With PBEsol + non-self-consistent spin-orbit coupling on rescaled r2SCAN geometries, we obtain for a free-standing (100) nanofilm (thickness 0.41 nm) of Ag (silver) (Fm-3m) (2-layer slab at 300 K, current in the [011] direction) (remark: not checked against measurements) a ballistic conductance per width of 5.42 G₀/nm, a ballistic conductance per cross-sectional area of 1.04 ×10¹⁵ S/m², a ratio to the bulk's ballistic conductance per area of 1.12 and a ratio to the bulk's conductivity (at the same constant relaxation time) of 1.10.

Calculations on a N3≡Ga• dangling bond near the SiO2/GaN polar-face interfaces (0.7 Å into the GaN from interface 1, the Ga face, (0001), of GaN against SiO2, total charge 0, reaction: Ga• + H2O → Ga-OH + H) with HSE06 + transition-state theory with a kT/h prefactor (remark: one path at one site in one model; the released atom ends up bonded, not free; an end point may not be fully relaxed; may include a change elsewhere in the stack; not checked against measurements) yield a log10 of the zero-point-corrected forward rate per second (at 125 °C) of -6.4 and a log10 of the zero-point-corrected forward rate per second (at 400 °C) of 1.7.

Calculations on gaseous GaPhCl2 (name: dichloro(phenyl)gallium) with binary-encounter-Bethe (BEB) theory on Hartree-Fock orbitals with an ωB97M-V threshold (remark: not checked against measurements) yield a peak total electron-impact ionization cross section of 20.4 Å² and an electron energy at the peak of the ionization cross section of 74 eV.

With rev-vdW-DF2, we obtain for the NH3 adsorbate on Rh(111) precovered with acetylacetonate (acac) at an areal density of 1.3 nm⁻² (1.57 nm² cell, acac: acetylacetonate) (remark: this method missed its lab check on clean surfaces; the clean surface's cell may differ in width) a change in adsorption energy from the clean surface (positive if weaker) of -0.15 eV.

Calculations on the loss of F from Al(N(CH3)2)F* to form Al(N(CH3)2)* and F* on the mixed Al/Ir termination of IrAl(110) with RPBE//rev-vdW-DF2 (remark: this method puts whole depositions too far uphill) yield a reaction energy (each species adsorbed separately) of 0.85 eV.

Calculations on polar orthorhombic (Pca21) HfO2 ((011) film at +3% biaxial strain, uniform polarization reversal with the polar and spacer layers swapping roles) with r2SCAN+rVV10 yield a mean travel of the anions relative to the cations of 0.496 Å and an effective charge of an anion over its travel of -1.89 e.

With HSE06 hybrid DFT, we obtain for the K_W defect in 2H-tungsten disulfide (P63/mmc) (remark: a lower state may be missing) a lowest stable charge of -2 e.

With r2SCAN+rVV10, we obtain for a C atom (bonded to H, 2 C and Ru, and to Ru of the surface; one of 2 alike) of intact adsorbed (benzene)(1,3-cyclohexadiene)ruthenium on pristine RuAl(110) (adsorbed at a surface density of 1.00 × 10¹⁴ per cm²) (remark: partly dissociated, with a bond stretched by over 18%; at best metastable, as a reacted form is lower) a bond length C-H of 1.19 Å, a shortest bond length C-C of 1.43 Å, a longest bond length C-C of 1.46 Å, a bond length C-Ru of 2.10 Å, a bond length C-Ru (to the surface) of 2.24 Å and a height above the adsorbate-free surface's top heavy atom of 2.3 Å.

Calculations on a 5-layer stack of BN in Ab Bc Ab Bc Ca stacking (stacking order: bottom → top, anions: uppercase) with r2SCAN+rVV10 (remark: not checked against measurements) yield a valence band maximum relative to the vacuum above (at K) of -5.853 eV, a share of the valence band maximum on layer 1 from the bottom of 98 %, a share of the valence band maximum on layer 2 from the bottom of 0.00 %, a share of the valence band maximum on layer 3 from the bottom of 2 %, a share of the valence band maximum on layer 4 from the bottom of 0.00 % and a share of the valence band maximum on layer 5 from the bottom of 0.00 %.

Calculations on the gas-phase dissociative electron attachment e⁻ + PbBr2 → PbBr + Br⁻ with PBE0-D3(BJ)//ωB97X-D3(BJ) (remark: not checked against measurements) yield a thermochemical threshold energy at 0 K of -0.33 eV.

Calculations on an O atom (bonded to 2 In, 1 Ga and 1 Zn; 3.75 Å from the defect) at an O vacancy holding one H (charge +1; as H on metal; the missing O was bonded to 1 In, 1 Ga and 1 Zn; nearest metals In at 1.9 Å, Ga at 2.3 Å, Zn at 2.4 Å, In at 2.8 Å and In at 3.4 Å) in amorphous InGaZnO4 with HSE06 on r2SCAN geometries (remark: such values missed their lab check; a learned potential made the glass) yield a quadrupole coupling C_Q of ¹⁷O of -1.91 MHz.

With PW6B95-D3(BJ)//ωB97X-D3(BJ), we obtain for the reactant adduct in the vapor-phase ligand-exchange step IrCl(CO)3 + BH3 → IrH(CO)3 + BH2Cl (calculated as a singlet) (remark: not checked against measurements) an enthalpy at 298 K relative to the separated reactants of -37.7 kJ/mol.

Calculations on one NH3 molecule in ordinary-density a-SiO2 constructed with a bond-switching algorithm (static, min.-energy site, 1 cell, d(center–nearest atom) = 2.28 Å in pristine glass, min. contact d(N···Si) = 2.01 Å) with r2SCAN+rVV10 (remark: the glass is a bond-switching model) yield a harmonic wavenumber of the guest with the glass held still (highest mode) of 3530 cm-1, a harmonic wavenumber of the guest with the glass held still (2nd highest mode) of 3500 cm-1, a harmonic wavenumber of the guest with the glass held still (3rd highest mode) of 3410 cm-1, a harmonic wavenumber of the guest with the glass held still (4th highest mode) of 1630 cm-1, a harmonic wavenumber of the guest with the glass held still (5th highest mode) of 1610 cm-1 and a harmonic wavenumber of the guest with the glass held still (6th highest mode) of 1320 cm-1.

With optB88-vdW//rev-vdW-DF2, we obtain for atomic Br adsorbed on N-terminated ε-TaN(10-11) (remark: the same calculation in rev-vdW-DF2 missed its lab check) an adsorption energy (negative if bound) of -4.32 eV and a formation energy (against HBr(g) and H2(g)) of -2.69 eV.

With DD-r2SCAN, we obtain for the Li_Ga–Cl_O center in beta-gallium oxide (energetically preferred configuration in each charge state) (remark: not checked against measurements) a relaxation volume (charge 0) of 9.1 Å³.

With HSE06 ΔSCF on r2SCAN+rVV10 geometries, we obtain for an F atom (in F4H3MoN2; bonded to Mo; accepting 2 H bonds from N; one of 3 alike) of the adsorbed product of the step N-MoF5* + N2H4 → N-MoF4(NHNH2)* + HF (earlier: MoF6 binds at N-H and loses F as HF) on β-Si3N4(0001) slab terminated by 6.0 NH2 and 6.0 NH per square nanometer of surface (adsorbed at a surface density of 0.67 × 10¹⁴ per cm²) (remark: not checked against measurements; the product may have lower forms) a core-level F 1s binding-energy shift (relative to F bonded to Mo in gaseous MoF6) of -5.94 eV.

With GGA-PBEsol, we obtain for Si self-diffusion along the Σ5 (310)[001] symmetric tilt grain boundary in diamond-cubic Si (charge 0) (remark: not checked against measurements; not relaxed in its magnetic state) a formation energy of the Si vacancy of 2.11 eV.

Calculations on perovskite-type SrTiO3 ((111) layer biaxially strained by -0.5%, P-1 space group, pseudocubic axes a, b, c sorted from shortest to longest) with DFT-LDA (remark: the same calculation in r2SCAN+rVV10 missed its lab check; functionals disagree on whether it's polar; r2SCAN+rVV10 missed a lab check of how strain shifts anatase's soft mode; omits the quantum motion that keeps real SrTiO3 non-polar) yield a soft-mode frequency along a of 70 cm-1, a soft-mode frequency along b of 70 cm-1, a soft-mode frequency along c of 94 cm-1, a soft-mode share of the ionic permittivity along a of 0.36, a soft-mode share of the ionic permittivity along b of 0.66 and a soft-mode share of the ionic permittivity along c of 0.83.

With harmonic transition-state theory on optB88-vdW//rev-vdW-DF2, we obtain for the dissociation of adsorbed SiCl2I2 into adsorbed SiCl2I and I on the Ni/Si-terminated NiSi(111) surface (remark: the same calculation in rev-vdW-DF2 missed its lab check on barriers) a log10 of the forward rate constant in s⁻¹ (200 °C) of 11.9, a log10 of the forward rate constant in s⁻¹ (300 °C) of 12.1, a log10 of the forward rate constant in s⁻¹ (400 °C) of 12.2, a log10 of the backward rate constant in s⁻¹ (300 °C, per site at unit coverages) of -3.1 and a log10 of the reaction probability per collision from the gas (300 °C) of 0.0.

Calculations on the product complex of the gas-phase reaction CoCp(CO)2 + Si(NH2)4 → Co(NH2)(CO)2 + Si(NH2)3(cyclo[CHCHCHCHCH]) (singlet; second reactant: a molecular model of an amino group; surface modeled: silicon nitride) with ωB97M-V//ωB97X-D3(BJ) (remark: not checked against measurements) yield an enthalpy at 298 K relative to the separated reactants of 131.5 kJ/mol.

Calculations on the gas-phase reaction SiCl3(CH2CH2CH3) + SiF(OH)(OSiH3)2 → SiCl2(CH2CH2CH3)(OSiF(OSiH3)2) + HCl (second reactant: a molecular model of a silanol beside a fluoride; surface modeled: silica) with PBE0-D3(BJ)//ωB97X-D3(BJ) (remark: not checked against measurements) yield a reaction enthalpy at 298 K of -37.3 kJ/mol.

Calculations on the In_Si defect in zinc-blende Ge0.5Si0.5 (F-43m) with r2SCAN with HSE06 band edges (remark: a further charge may be stable; this method missed its lab check) yield a highest stable charge of 0.00 e and a lowest stable charge of -1 e.

With HSE06 hybrid DFT, we obtain for the Ag_Si defect in 4H-silicon carbide (P63mc) (site 2b, first coordination shell 4 × C, average site–C distance 1.89 Å) an emission width at 300 K (electron capture at charge 0) of 0.34 eV.

With RPBE on rescaled rev-vdW-DF2 geometries, we obtain for Ti substituting for one Ru atom at a depth of 0.2 Å in Ru/Si-terminated RuSi(110) (CsCl structure) (remark: the same calculation in rev-vdW-DF2 missed its lab check on pure metals) a substitution energy (Ti taken from solid Ti, Ru returned to solid Ru) of -0.02 eV and a segregation energy (from the like site 4.2 Å deep, negative if this site is favored) of -1.02 eV.